Simulation summary

Crystal & Symmetry & Method & Volume [Å³ per atom] \\
\hline
VRu3 & P63/mmc & MACE-MPA-0 (machine-learned potential) & 13.9 \\